## amorphous InGaZnO4 quenched at 3 K/ps, In atom (neighbours O at 2.01, 2.03, 2.05 and 2.14 Å; nearest metal Zn at 2.86 Å; 2.47 Å from the defect) at an O vacancy (charge +2; the missing O was bonded to 1 In, 1 Ga and 2 Zn; nearest metals Zn at 2.1 Å, Zn at 2.3 Å, In at 2.5 Å, Zn at 3.0 Å and Ga at 3.1 Å)
r²SCAN results
remark: such values missed their lab check, which had only other elements; a learned potential made the glass; includes a lasting rearrangement of the glass
quadrupole coupling C_Q of ¹¹⁵In: 266 MHz
field-gradient asymmetry η: 0.53